| compound | symmetry | case | functional | result |
|---|---|---|---|---|
| β-Si3N4 | P63/m | Ge on Si's site next to O on N's site, charge -1, Cs symmetry | HSE06 at r²SCAN's lattice | ⟨d(O–Si)⟩ over 2 Si neighbors of the defect O 1.634 Å |
| 4H-carborundum | - | pair made of fluorine incorporated on the carbon sublattice and an interstitial oxygen atom, 4H polytype, charge +1, Cs symmetry | PBEsol at r²SCAN's lattice | ⟨d(O–Si)⟩ over 2 Si neighbors of the defect O 1.646 Å; ⟨d(F–Si)⟩ over 2 Si neighbors of the defect F 1.759 Å |